DFT results

- PdSi2 (Fm-3m): HSE12+SOC density of states within about 0.2 eV of the Fermi level 0.232 states/eV per atom, mean Fermi velocity 9.177 10⁵ m/s
- orthorhombic AsAuCs2 (No. 63), at 6 gigapascals: rev-vdW-DF2 calculated band gap 0.43 eV
- triclinic AsAu2PSe8 (No. 1): rVV10 bulk modulus 19 GPa
- cubic Cs3FO4Te (No. 215): SevenNet-l3i5+D3(BJ) (machine-learned potential) volume 26.5 Å³/atom
- rhombohedral In3Sc3Se8Zr (No. 166): DFT (PBEsol) lowest optical phonon at the zone centre (negative if imaginary) 36.16 cm⁻¹
- cubic MoRuV2 (No. 225): DFT (PBEsol) lowest optical phonon at the zone centre (negative if imaginary) 200.2 cm⁻¹, electron-phonon coupling constant λ 0.334, electrons' mean free path at 300 K 11.81 nm
- monoclinic InScTe3 (No. 11): hybrid DFT (HSE06) calculated smallest direct gap 1.265 eV
- cubic Se3W (No. 204): DFT (r2SCAN) (remark: without LO-TO splitting) highest zone-center phonon frequency 273 cm-1